At the DFT (LDA) level, Ti at the Fe position in B20 FeSi (25% Ti) shows a calculated occupied-unoccupied gap of 0.000 eV.

According to r2SCAN+SOC, the (1 1 0) face of Heusler ErAg2In (4.9 Å film) has an electronic DOS in a window of about ±0.2 eV centered on the Fermi energy of 1.064 states/eV per atom, a maximum local spin moment of 2.513 μ_B and a magnitude of the largest atomic orbital magnetic moment of 1.171 μ_B.

According to optPBE-vdW, the (1 0 0) face of ordered Cd0.5Zn0.5O (space group No. 33) (8.8 Å film) has a calculated minimum direct band gap of 0.569 eV.

At the WC level, Y8Bi2TeS5 (space group No. 71) (remark: doubtful: it includes the strain energy of another functional's geometry) shows an Y4BiTe3–Y4BiS3 mixing energy (Cmmm endmembers as reference) of 75.96 meV per atom.

According to DFT (LDA), the (100) surface of MgSO4 (space group I-4) (10.4 Å film) has a CBM depth below vacuum of 3.48 eV.

At the DFT-PBEsol level, the (0 1 0) face of VCr2 (space group No. 63) (12.2 Å film) shows an electronic DOS in a window of about ±0.2 eV centered on the Fermi energy of 0.804 states/eV per atom.

According to HISS, a slab model of the (100) surface of SrTeO4 (about 8 Å thick) has an ionization potential of 8.41 eV.

According to PET-MAD-S 1.6 (machine-learned potential), the (1 1 0) face of Sc2HfPd3Ge3 (space group No. 38) (7.3 Å film) has a surface energy of 1.96 J m-2.

At the DFT (r2SCAN) level, a neutral Se interstitial in Hg6SSe5 (space group No. 8) (24-atom cell, from the pure elements) (remark: doubtful: it includes the strain energy of another functional's geometry) shows a formation enthalpy of 1.19 eV.

At the r2SCAN+SOC level, the (1 0 0) face of Y2HfP3 (space group No. 139) (11.6 Å film) shows an electronic DOS in a window of about ±0.2 eV centered on the Fermi energy of 0.297 states/eV per atom.

At the DFT (r2SCAN) level, a neutral Nb vacancy in TiNbAlC (space group P-3m1) (32-atom cell) shows an average displacement of first-nearest-neighbor atoms away from the defect site of 0.018 Å and a maximum host-atom displacement of 0.060 Å.

According to vdW-DF-cx, a neutral H interstitial in Hf2ZrCo4Si4 (space group No. 71) (33-atom cell, from the pure elements) (remark: doubtful: it includes the strain energy of another functional's geometry) has a formation enthalpy of -0.05 eV.

At the DFT (r2SCAN) level, the (1 0 0) face of LaIrGa3 (space group No. 107) (6.4 Å film) shows a workfunction of 3.94 eV.

At the DFT-PBEsol level, a slab model of the (100) surface of BeZn2Te3 (about 8 Å thick ({110} on the underlying cubic axes), with O for the outermost Te) shows a ⟨dNN⟩ of 1.875 Å, a thickness between the outermost atoms of 5.445 Å and a minimum distance d_min from a substitution site to any atom in the rest of the slab of 1.451 Å.

At the DFT (r2SCAN) level, a neutral O monovacancy (site 2 of 2) in Ca2Mn2O2SSe (space group No. 1) (32-atom cell, from the pure elements) shows a formation enthalpy of 5.42 eV.

According to rVV10, a sheet of Re2SSe2Te (space group P-1) (2 layers) has a harmonic mean of the directional hole effective masses of 0.941 m_0.